Calculated properties

aluminum indium gallium nitride AlIn3Ga2N6 (P1, No. 1); LAK (remark: doubtful: it includes the strain energy of another functional's geometry); mixing enthalpy with respect to P31m AlIn5N6 and P31m AlGa5N6 18.13 meV atom⁻¹